1. the gas-phase dissociative ionization e⁻ + ZnMe(OEt) → Zn(OEt) + CH3⁺ + 2 e⁻: CCSD(T)//ωB97X-D3(BJ) (remark: not checked against measurements) 0 K thermochemical threshold energy 13.10 eV
2. formation of the Re(NH₂)⁺/O⁻ ion pair in electron collisions with free ReO(NH₂) molecules: ωB97M-V//ωB97X-D3(BJ) (remark: not checked against measurements) 0 K thermochemical threshold energy 12.48 eV
3. the gas-phase dissociative ionization e⁻ + AlH(NMe3) → AlH⁺ + NMe3 + 2 e⁻: CCSD(T)//ωB97X-D3(BJ) (remark: not checked against measurements) 0 K thermochemical threshold energy 9.04 eV
4. dissociative ionization of gaseous IrF₃Cl into IrF₃ + Cl⁺ + 2 e⁻ by electron impact: r2SCAN-D4//ωB97X-D3(BJ) (remark: not checked against measurements) 0 K thermochemical threshold energy 16.38 eV
5. gas-phase DI channel e⁻ + RhCl(OH) → 2e⁻ + Rh(OH)⁺ + Cl: B2GP-PLYP-D3(BJ)//ωB97X-D3(BJ) (remark: not checked against measurements; a ground state's spin is unsure) 0 K thermochemical threshold energy 11.85 eV
6. the gas-phase dissociative electron attachment e⁻ + TaCl3(NH2) → TaCl2(NH2) + Cl⁻: r2SCAN-D4//ωB97X-D3(BJ) (remark: not checked against measurements; a ground state's spin is unsure) 0 K thermochemical threshold energy 0.94 eV
7. the gas-phase ion-pair formation e⁻ + CoCl2(PH3) → CoCl(PH3)⁺ + Cl⁻ + e⁻: PBE0-D3(BJ)//ωB97X-D3(BJ) (remark: not checked against measurements) 0 K thermochemical threshold energy 7.54 eV
8. gas-phase dissociative ionization e⁻ + Zn(CH2tBu)Cl → Zn(CH2tBu) + Cl⁺ + 2 e⁻: PBE0-D3(BJ)//ωB97X-D3(BJ) (remark: not checked against measurements) 0 K thermochemical threshold energy 17.58 eV
9. formation of the CrS⁺/S⁻ ion pair in electron collisions with free CrS₂ molecules: B2GP-PLYP-D3(BJ)//ωB97X-D3(BJ) (remark: not checked against measurements; an electronic state is unsure) 0 K thermochemical threshold energy 8.30 eV
10. gas-phase ion-pair formation e⁻ + HfF4(OMe2) → HfF3(OMe2)⁺ + F⁻ + e⁻: PBE0-D3(BJ)//ωB97X-D3(BJ) (remark: not checked against measurements) 0 K thermochemical threshold energy 9.23 eV
11. gas-phase dissociative ionization e⁻ + SiMe(NCO) → SiMe + NCO⁺ + 2 e⁻: PBE0-D3(BJ)//ωB97X-D3(BJ) (remark: not checked against measurements) 0 K thermochemical threshold energy 16.48 eV
12. formation of the Fe(CO)⁺/F⁻ ion pair in electron collisions with free FeF(CO) molecules: ωB97M-V//ωB97X-D3(BJ) (remark: not checked against measurements; unsure, as CCSD(T) disagrees) 0 K thermochemical threshold energy 8.78 eV